DFT results

Q: What does r²SCAN+rVV10 give for a vacuum-separated Hf0.5Zr0.5O2 (101) slab containing 6 cation planes and constructed from the tetragonal structure (space group P42/nmc) (indices on the 3.6×3.6×5.2 Å cell, Hf/Zr in alternate planes, no passivation, 2 Sm_Hf and 1 V_O per 45 Å² supercell, dopants directly beneath the surface cation layer) (remark: this method missed its lab check; the doped film is only metastable with the dopants in the middle; includes a rearrangement of a face with the dopants in the middle)?
A: The Sm segregation energy relative to the central layer of the film, negative for favorable segregation is -0.517 eV per Sm.